First-principles data

We ran LDA on monoclinic ordered SrI0.25Cl1.75 in Pm and found that its ΔE_f is -2.7 eV atom⁻¹.

We ran r2SCAN on HgTe in P3221 (remark: doubtful) and found that its effective mass of electrons is 0.41 m0. In experiments on HgTe (zincblende, F-43m), the electron mass is 0.028 m_e.

We ran r2SCAN+D3(BJ) on Hf3ZrS5Se3 in Cm (-1% biaxial strain in the (100) plane) and found that its maximum first-shell Zr–neighbour separation r_max is 2.678 Å and its perpendicular strain ε_⊥ along the (100) normal is 0.430 %.

We ran PBEsol on In2CS in P3m1 (remark: doubtful) and found that its ΔE_f is 0.3 eV atom⁻¹.